Simulation summary

compound  case  method  remark  indium-115 quadrupolar coupling C_Q [MHz]
amorphous InGaZnO4 with a low mass density of 5.24 g cm⁻³  In atom (bonded to 4 O and 1 H; to 5 O without the defect; 1.83 Å from the defect) at an O vacancy holding one H (charge +1; as H on metal; the missing O was bonded to 2 In and 2 Zn; nearest metals Zn at 1.7 Å, In at 2.3 Å, Zn at 2.4 Å, In at 2.8 Å and Zn at 4.3 Å)  HSE06 on r²SCAN geometries  such values missed their lab check, which had only other elements; a learned potential made the glass; includes a lasting rearrangement of the glass  -177